Simulation summary

r2SCAN run on tetragonal Mg₃AuRh₄ (I4₁/amd), external pressure of 2.5 GPa finished: unit-cell edge length a = 6.197 Å, c lattice constant = 12.23 Å, ρ = 9.635 g/cm3, nearest-neighbor distance averaged over all atoms = 2.647 Å, shortest Au–neighbor distance in the first coordination shell = 2.720 Å, longest Au bond length in the first coordination shell = 3.100 Å